First-principles data

r²SCAN predicts that a Zn atom (bonded to 4 O; 3.47 Å from the defect) at an O vacancy (charge 0; the missing O was bonded to 2 Ga and 2 Zn; nearest metals Ga at 1.4 Å, Zn at 1.6 Å, Zn at 2.3 Å, Ga at 2.4 Å and Zn at 3.5 Å) in InGaZnO₄ (amorphous) (remark: not checked against measurements; a learned potential made the glass; with the core hole its sign may differ) has an initial-state Zn 1s binding-energy shift (relative to its element's mean in the defect-free film) of 0.07 eV and an initial-state Zn 1s binding-energy shift (relative to the same atom without the defect) of -0.05 eV.
r²SCAN predicts that a Zn atom (bonded to 4 O; to 5 O without the defect; 2.07 Å from the defect) at an O vacancy holding one H (charge +1; as H on metal; the missing O was bonded to 1 In and 3 Zn; nearest metals Zn at 2.0 Å, Zn at 2.1 Å, Zn at 2.4 Å, In at 2.5 Å and In at 3.0 Å) in a-In–Ga–Zn–O with cation ratio In:Ga:Zn = 3:1:1 (remark: not checked against measurements; a learned potential made the glass; without the cell's charged background, about 0.2 eV higher per unit of positive charge; with the core hole its sign may differ) has an initial-state Zn 1s binding-energy shift (relative to its element's mean in the defect-free film) of 0.71 eV and an initial-state Zn 1s binding-energy shift (relative to the same atom without the defect) of 0.57 eV.
r²SCAN gives a Zn atom (bonded to 4 O; 4.00 Å from the defect) at an O vacancy holding one H (charge -1; as H on metal; the missing O was bonded to 1 In and 3 Zn; nearest metals Ga at 1.5 Å, In at 1.8 Å, Zn at 2.5 Å, Zn at 2.6 Å and Zn at 3.3 Å) in a-In–Ga–Zn–O with cation ratio In:Ga:Zn = 1:1:4 (remark: not checked against measurements; a learned potential made the glass; metals trap two of the electrons, and in HSE06 such forms are almost never as stable as charge +1; without the cell's charged background, about 0.2 eV higher per unit of positive charge; with the core hole its sign may differ) an initial-state Zn 1s binding-energy shift (relative to its element's mean in the defect-free film) of 0.20 eV and an initial-state Zn 1s binding-energy shift (relative to the same atom without the defect) of -0.12 eV.
r²SCAN gives a Zn atom (bonded to 4 O; 3.86 Å from the defect) at an O vacancy holding one H (charge +1; as H on metal; the missing O was bonded to 3 In and 1 Zn; nearest metals In at 1.9 Å, Zn at 2.0 Å, In at 2.5 Å, In at 3.1 Å and Zn at 3.5 Å) in a-In–Ga–Zn–O with cation ratio In:Ga:Zn = 4:2:3 (remark: not checked against measurements; a learned potential made the glass; without the cell's charged background, about 0.2 eV higher per unit of positive charge; with the core hole its sign may differ) an initial-state Zn 1s binding-energy shift (relative to its element's mean in the defect-free film) of 0.28 eV and an initial-state Zn 1s binding-energy shift (relative to the same atom without the defect) of -0.08 eV.
r²SCAN gives a Zn atom (neighbours O at 1.82, 1.85 and 1.91 Å; nearest metal Zn at 2.94 Å; 3.29 Å from the defect) at an O vacancy (charge +2; the missing O was bonded to 3 In and 1 Zn; nearest metals Zn at 2.1 Å, In at 2.4 Å, In at 2.6 Å, In at 2.7 Å and Zn at 2.8 Å) in amorphous In-Zn-O with In:Zn = 1:1 (remark: not checked against measurements; a learned potential made the glass; without the cell's charged background, about 0.2 eV higher per unit of positive charge; with the core hole its sign may differ) an initial-state Zn 1s binding-energy shift (relative to its element's mean in the defect-free film) of 0.66 eV and an initial-state Zn 1s binding-energy shift (relative to the same atom without the defect) of 0.31 eV.
r²SCAN gives a Zn atom (neighbours O at 1.97, 1.98 and 1.99 Å; H at 1.63 Å; nearest metal Zn at 2.87 Å; 1.63 Å from the defect) at interstitial H (charge -1; as H on metal; nearest metals Zn at 1.6 Å, Zn at 1.7 Å, Zn at 2.6 Å, Zn at 2.6 Å and Zn at 2.8 Å) in amorphous In-Zn-O with In:Zn = 1:3 (remark: not checked against measurements; a learned potential made the glass; usually not the lowest form at this charge; includes a lasting rearrangement of the glass; without the cell's charged background, about 0.2 eV higher per unit of positive charge; with the core hole its sign may differ) an initial-state Zn 1s binding-energy shift (relative to its element's mean in the defect-free film) of 0.57 eV and an initial-state Zn 1s binding-energy shift (relative to the same atom without the defect) of 0.40 eV.
r²SCAN predicts that a Zn atom (bonded to 5 O; 3.73 Å from the defect) at an O vacancy (charge 0; the missing O was bonded to 2 In, 1 Ga and 1 Zn; nearest metals In at 1.5 Å, In at 1.7 Å, Ga at 2.3 Å, Zn at 2.9 Å and Ga at 3.4 Å) in amorphous In-Ga-Zn oxide (In:Ga:Zn = 3:1:2) (remark: not checked against measurements; a learned potential made the glass; includes a lasting rearrangement of the glass; with the core hole its sign may differ) has an initial-state Zn 1s binding-energy shift (relative to its element's mean in the defect-free film) of 0.13 eV and an initial-state Zn 1s binding-energy shift (relative to the same atom without the defect) of 0.01 eV.
r²SCAN gives a Zn atom (bonded to 5 O; 2.47 Å from the defect) at interstitial H (charge -1; as a hydroxyl; nearest metals Zn at 2.5 Å, Ga at 2.5 Å, In at 2.7 Å, In at 2.8 Å and Ga at 3.0 Å) in a-In–Ga–Zn–O with cation ratio In:Ga:Zn = 3:2:1 (remark: not checked against measurements; a learned potential made the glass; metals trap two of the electrons, and in HSE06 such forms are almost never as stable as charge +1; without the cell's charged background, about 0.2 eV higher per unit of positive charge; with the core hole its sign may differ) an initial-state Zn 1s binding-energy shift (relative to its element's mean in the defect-free film) of -0.59 eV and an initial-state Zn 1s binding-energy shift (relative to the same atom without the defect) of -0.51 eV.